At the transition-state theory on optB88-vdW//r²SCAN+rVV10 (no better than guessing on published processes) level, the initial uptake of tetrakis(dimethylamido)hafnium with no inhibitor on bare TiC(100) surface versus an amorphous HfO2 surface with 6.7 OH per nm² (p_precursor = 10 Pa) (remark: r2SCAN+rVV10 missed its lab check on sticking probabilities; first steps on ideal surfaces, not a film's selectivity; one patch of a glass that a learned potential made; this approach missed its lab check on selectivity; uptake on TiC(100) may be too high) shows a log₁₀ of the uptake-rate ratio of TiC(100) to HfO2 at 150 °C of 0.0.